Zn substituting for Al at the Σ5 (310)[001] symmetric tilt grain boundary in NiAl with the CsCl structure, replacing the least crowded aluminum atom, one solute atom for every 0.78 nm² / DFT-r2SCAN (remark: not checked against measurements) / energy change on moving the solute from a substitutional site in bulk NiAl to the segregation site: -0.05 eV